[LAK on r2SCAN geometries] amorphous InGaZnO4 of low density (5.24 g/cm³), O atom (bonded to 2 In, 1 Ga and 1 Zn at 1.89 to 2.50 Å), defect-free, quenched sample 8 (remark: such values missed their lab check; a learned potential made the glass): ¹⁷O quadrupole coupling constant (C_Q) = 2.42 MHz
[r2SCAN+rVV10//rev-vdW-DF2] the reaction Al(CH3CH(CH2)CH3)2(acac)* → Al(CH3CH(CH2)CH3)(acac)* + CH3CH(CH2)CH3* on Al/Sc-terminated Al3Sc(111), acac: acetylacetonate (remark: the same calculation in rev-vdW-DF2 missed its lab check): activation barrier relative to the adsorbed reactant = 1.25 eV, transition-state energy referenced to the vapour-phase reactant = -0.45 eV
[transition-state theory on r2SCAN-D4//PBE0-D3(BJ) with Lindemann falloff] gas-phase reaction Al(CH3CH(CH2)CH3)Br2 → AlHBr2 + CH3C(CH2)CH3 (remark: the same calculation in ωB97M-V missed its lab check on main-group rates; the saddle lies below the separated products): log10 k (s⁻¹) at 300 °C in 100 Pa N₂ = 3.1
[r2SCAN with half a core hole] a-In–Ga–Zn–O with cation ratio In:Ga:Zn = 3:1:1, O atom (neighbours In at 2.09 Å (which has 5 O), In at 2.17 Å (5 O), In at 2.19 Å (5 O); 2.44 Å from the defect) at an O vacancy (charge +2; the missing O was bonded to 4 In; nearest metals In at 2.3 Å, In at 2.4 Å, In at 2.5 Å, In at 2.6 Å and In at 3.6 Å), 1 eV broadening, energies calibrated against the measured ZnO peak (remark: not checked against measurements; a learned potential made the glass): absolute height of the 1st of 3 peaks in the oxygen K-edge absorption spectrum = 1.00 Mb, O K-edge XAS peak cross-section (peak 2 of 3) = 1.25 Mb, σ_abs at the 3rd of 3 O K-edge peaks = 0.41 Mb
[rev-vdW-DF2] CH adsorbed on Ru(10-15): smallest bond length between C of the adsorbate and Ru of the surface = 2.13 angstrom, C-H bond length of the adsorbed species = 1.11 angstrom
[B2GP-PLYP-D3(BJ)//ωB97X-D3(BJ)] gas-phase dissociation Me2S2 → CH3SS + CH3, parent molecule: dimethyl disulfide (remark: not checked against measurements): bond dissociation energy (BDE) at 0 K = 2.37 eV
[transition-state theory on HSE06-D3(BJ)//r2SCAN+rVV10] amorphous Si₃N₄ surface with 4.3 F/nm² and 4.3 NH/nm², etch step (*N)SiF3 + HF(g) + HF(g) → *NH + HF(g) + SiF4(g) (HF breaking the last Si-N back bond, with a second HF as the proton's relay; once the site has reacted with 2 HF), initial d(Si-F) = 1.57, 1.57, 1.58 Å and d(Si-N) = 1.68 Å at the reacting Si, 1.68 Å bond broken, cell area 1.16 nm² (remark: r2SCAN+rVV10 missed its lab check on barriers; a higher saddle may lie on the way; a lower adsorbed state, with the proton already passed, may exist; its edge-sharing tetrahedra may be unusually reactive; one patch of a glass that a learned potential made; one site of one small amorphous model; the reference surface relaxed to a lower form; the surface is metastable, as it has a lower form): common logarithm of the rate coefficient in s⁻¹ for crossing the barrier from the adsorbed state at 25 °C = -6.6, common logarithm of the rate coefficient in s⁻¹ for crossing the barrier from the adsorbed state at 250 °C = 0.9, common logarithm of the rate coefficient in s⁻¹ for crossing the barrier from the adsorbed state at 600 °C = 4.8
[HSE06-D3(BJ)//r2SCAN+rVV10] H-covered GaN(0001), strained by +1.5% in its plane, reaction H* + H* → H2(g) (recombinative desorption) at two neighbouring top atoms (Ga-H and Ga-H), H adatoms at 0.75 per surface atom, 1.08 nm² cell (remark: r2SCAN+rVV10 missed its lab check on barriers): activation energy Ea = 2.64 eV, reverse activation energy from the adsorbed products = 0.33 eV
[BEEF-vdW on rescaled rev-vdW-DF2 geometries] Mg in place of one Al atom in the top plane of the Al/Co-terminated CoAl(110) surface (remark: the same calculation in rev-vdW-DF2 missed its lab check on pure metals): substitution energy E_sub (Mg on the Al site, elemental solid reference states) = 0.90 eV, segregation energy E_seg with respect to the same type of site at a depth of 4.1 Å (negative if this site is favoured) = -0.57 eV
[DD-PBE0 on HSE06 geometries] zinc blende Si₀.₅Ge₀.₅, N_Si center, an ordered alloy, charge 0, spin 1/2, about Td symmetry, nucleus: Ge with 4 Si at 2.40 to 2.41 Å, 8.05 Å from the atom with the most spin, mean of 12 alike: integrated spin magnetization in the atom's Voronoi volume = 0.004 electrons
[r2SCAN+rVV10] Ca-doped tetragonal (P42/nmc) ZrO₂ with Ca on 9.38% of cation sites and compensating vacancies on 4.69% of O sites, stress-free, Zr₂₉Ca₃O₆₁ SQS supercell, one configuration (remark: not checked against measurements): computed band-gap energy (counting any defect levels) = 4.47 eV
[CCSD(T)//ωB97X-D3(BJ)] e + GeCl₂(C₂H₄) → Cl + GeCl(C₂H₄)+ + 2e (dissociative ionization, gas phase) (remark: not checked against measurements): thermochemical threshold at 0 K = 10.72 eV
[r2SCAN with HSE06 band edges] alpha-Al2O3 in R-3c, interstitial Ti (remark: a lower state may be missing; a further charge may be stable): lower limit of the stable charge states = 0.00 e
[transition-state theory on PBE0-D3(BJ) with Lindemann falloff] gas-phase reaction Al(C2H5)2(CH3O) → AlH(C2H5)2 + HCHO (remark: the same calculation in ωB97M-V missed its lab check on main-group rates; the saddle lies below the separated products): log10 k (s⁻¹) at 300 °C in 100 Pa N₂ = -4.4
[rev-vdW-DF2//r2SCAN+rVV10] HF adsorbed on dehydrated a-SiO₂ with strained, exposed Si sites and a free OH density of 1.4 nm⁻², intact molecule, surface coverage 0.69 nm^-2 (remark: the same calculation in r2SCAN+rVV10 missed its lab check; one small patch, and a learned potential made the glass; the surface is metastable, as it has a lower form): adsorbate binding energy Eb (more negative = stronger binding) = -0.67 eV
[B2GP-PLYP-D3(BJ)//ωB97X-D3(BJ)] Cl⁻ + SnCl₂⁺ ion-pair channel of gas-phase SnCl₃ under electron impact (remark: not checked against measurements): thermochemical threshold at 0 K = 8.20 eV